We ran r2SCAN on tetragonal SrCu4Sn2 (I4/mcm) and found that its wavelength of the reflectance dip is 740 nm and its dip reflectance is 46 %.
When tetragonal V2CoIr2CuAl2 (P-4m2) is calculated with r2SCAN, the wavelength of the reflectance dip is 660 nm and the dip reflectance is 43 %.
We ran r2SCAN on tetragonal Y2CoIn (P4/mmm) and found that its wavelength of the reflectance dip is 610 nm and its dip reflectance is 44 %.
When cubic ordered YTe0.25Se0.75 (Pm-3m) is calculated with r2SCAN+rVV10, the wavelength of the reflectance dip is 410 nm and the dip reflectance is 6 %.
When orthorhombic Sc4AuSbO (Cmcm) is calculated with r2SCAN, the wavelength of the reflectance dip is 460 nm and the dip reflectance is 33 %.
When CaYNi2Ge4 (Amm2) is calculated with r2SCAN, the wavelength of the reflectance dip is 460 nm and the dip reflectance is 41 %.
We ran r2SCAN on orthorhombic SrCaAgZn (Amm2) and found that its wavelength of the reflectance dip is 480 nm and its dip reflectance is 60 %.
We ran r2SCAN on tetragonal Ca2Pt3AlGe4 (P-4m2) and found that its wavelength of the reflectance dip is 460 nm and its dip reflectance is 36 %.
When Hf2MoRu (P4/mmm) is calculated with r2SCAN, the wavelength of the reflectance dip is 440 nm and the dip reflectance is 48 %.
When Sc2InC (P63/mmc) is calculated with r2SCAN, the wavelength of the reflectance dip is 420 nm and the dip reflectance is 36 %.
We ran r2SCAN on tetragonal Sc3NiIr2 (P4/mmm) and found that its wavelength of the reflectance dip is 420 nm and its dip reflectance is 32 %.
We ran r2SCAN on ScZr3Ru4 (R-3m) and found that its wavelength of the reflectance dip is 460 nm and its dip reflectance is 47 %.